DFT results

rev-vdW-DF2 gives the reaction H2* + F* → HF* + H* on Mo(110) (remark: this method missed its lab check; probably too high; only an estimate, as no saddle converged) an activation energy Ea (reference: reactants adsorbed separately) of 0.72 eV.
RPBE//rev-vdW-DF2 gives the elementary step Ir(CH2CHCH2)3* + H* → Ir(CH2CHCH2)2* + CH3CHCH2* on Ir(211) (remark: a much lower path may exist; only an estimate, as no saddle converged) an activation energy Ea (reference: reactants adsorbed separately) of 1.85 eV.
rev-vdW-DF2 predicts that the reaction Ru(Me-amd)2(CO)2* + O* → Ru(Me-amd)(CO)2* + CH3NC(CH3)(O)NCH3* on Ru(0001) (Me-amd: N,N'-dimethylacetamidinate) (remark: this method missed its lab check; only an estimate, as no saddle converged) has an activation energy Ea (reference: reactants adsorbed separately) of 1.20 eV.
r2SCAN+rVV10//rev-vdW-DF2 gives the elementary step CH3C* + O* → CH2C* + OH* on Rh(111) (remark: the same calculation in rev-vdW-DF2 missed its lab check; the slab's lower magnetic state isn't used) an activation energy Ea (reference: reactants adsorbed separately) of 1.53 eV.